DFT results

compound	space group	case	theory	result
La₄Y₂SbP₃	No. 38	-	PET-OMAD-S (machine-learned potential)	transverse speed of sound in a polycrystal 2.304 km/s; elastic Debye temperature 258.2 K
Ca4Mg5Sc	P4/mmm	(110) surface, 10.7 Å film	DFT-PBEsol	density of states within about 0.2 eV of the Fermi level 0.995 states/eV per atom
Ba2V3O9	P21	La substituting for Ba (10-fold site), 1 in 4	DFT-r2SCAN	net spin moment of the cell 3 μB; largest spin moment on one atom 1.252 μB
LiZrMn₂Se₆	No. 164	neutral lithium-on-manganese antisite defect (LiMn), simulation box of 30 atoms	r²SCAN+rVV10	mean outward shift of the defect site's first shell of neighbours 0.135 Å; largest shift of a host atom 0.262 Å
Ta₂O₅	No. 12	-	GLLB-SC	hole mass (harmonic mean over directions) 1.385 m_e
ScGaIn₆Al₂N₁₀	No. 5	-	DFT-PBEsol	volume 13.8 Å³ per atom
HgZn₂STe₂	No. 156	-	DFT-PBEsol	theoretical gap between filled and empty levels 0.000 eV
HfTiCu	No. 123	-	r²SCAN+D3(BJ)-ATM	density of states within about 0.4 eV of the Fermi level 0.634 states/eV per atom
TiTa	P4/nmm	(100) surface, 4.9 Å film	SG4	work function 3.52 eV
Pd7BiAs2	Fmmm	-	DFT-PBEsol	density of states within about 0.4 eV of the Fermi level 0.467 states/eV per atom
Y₂IrGa₃	No. 194	-	DFT-r2SCAN	density of states within about 0.4 eV of the Fermi level 0.428 states/eV per atom
K₄RuN₆O₁₂	No. 148	neutral oxygen vacancy (VO) (4-fold site), 46-atom cell, μi = μi(pure element)	DFT-r2SCAN	defect formation energy 2.45 eV